First-principles data

Q: What does PBEsol + Landauer transport give for Si at the Σ13 (510)[001] symmetric tilt grain boundary in bcc W (interstitial, 3.91 solute atoms per nm²) (remark: the same calculation in r2SCAN missed its lab check on pure metals' clean boundaries; may not be converged)?
A: The added area-specific resistance vs. the undoped boundary is 0.477 fΩ m², the resistance–area product (RA) is 1.23 fΩ m², the average electron reflection coefficient is 54.1 % and the area-normalised Landauer conductance, G/A is 0.4396 ×10¹⁵ S/m².

Q: What does r2SCAN + Landauer transport give for the C-decorated Σ3(111)/[11̄0] coherent twin GB in fcc-Rh (solute in interstitial positions, 3.2 per nm² of boundary area) (remark: this method missed its lab check on pure metals' clean boundaries; the solute hardly binds there; the solute's site lies off the boundary plane; may not be converged)?
A: The added area-specific resistance vs. the undoped boundary is 0.0853 fΩ m², the resistance–area product (RA) is 0.159 fΩ m², the average electron reflection coefficient is 26.0 % and the area-normalised Landauer conductance, G/A is 1.637 ×10¹⁵ S/m².

Task: estimate the PBEsol + Landauer transport result for Ta at the Σ11 STGB (boundary plane (332), tilt axis [11̄0]) in fcc Cu (substituted for Cu, areal solute concentration 3.34 atoms/nm²) (remark: the same calculation in r2SCAN missed its lab check on pure metals' clean boundaries; may not be converged).
Answer: added area-specific resistance vs. the undoped boundary 0.299 fΩ m², resistance–area product (RA) 0.480 fΩ m², average electron reflection coefficient 35.0 % and area-normalised Landauer conductance, G/A 0.7293 ×10¹⁵ S/m²